DFT results

rev-vdW-DF2 run on Pd in place of one Ni atom 0.7 Å below the Ni-terminated δ-Ni2Si(100) surface, axes b < a < c finished: height of Pd above the clean surface's top atoms = -0.20 Å, displacement of Pd from the lattice site = 0.48 Å, distance from Pd to the nearest Si = 2.36 Å, distance from Pd to the nearest Ni = 2.65 Å, Bader charge of Pd = -0.61 e, largest displacement of a host atom = 0.10 Å
rev-vdW-DF2 run on substitutional Pd on a top-layer site of the ferromagnetic Co(0001) surface finished: height of Pd above the clean surface's top atoms = 0.25 Å, displacement of Pd from the lattice site = 0.25 Å, distance from Pd to the nearest Co = 2.53 Å, Bader charge of Pd = -0.43 e, change in the slab's magnetic moment = -1.2 μB, largest displacement of a host atom = 0.04 Å